Simulation summary

tetragonal SrMnRuAs2 (strontium manganese ruthenium arsenide) (space group I-4m2)
functional: r2SCAN
average partial charge on strontium by Bader partitioning: 1.42 e
average partial charge on manganese by Bader partitioning: 0.75 e
average partial charge on ruthenium by Bader partitioning: -0.32 e
average partial charge on arsenic by Bader partitioning: -0.93 e

Y2Nb3Ge4 (space group P21/c)
functional: r2SCAN
average partial charge on yttrium by Bader partitioning: 1.56 e
average partial charge on niobium by Bader partitioning: 0.76 e
average partial charge on germanium by Bader partitioning: -1.35 e

orthorhombic CsKPtBi2 intermetallic (space group Pmma)
functional: r2SCAN+rVV10
average partial charge on cesium by Bader partitioning: 0.71 e
average partial charge on potassium by Bader partitioning: 0.74 e
average partial charge on platinum by Bader partitioning: -0.86 e
average partial charge on bismuth by Bader partitioning: -0.30 e

Ca2Bi2O5 (space group P21/c)
functional: r2SCAN
average partial charge on calcium by Bader partitioning: 1.60 e
average partial charge on bismuth by Bader partitioning: 1.74 e
average partial charge on oxygen by Bader partitioning: -1.34 e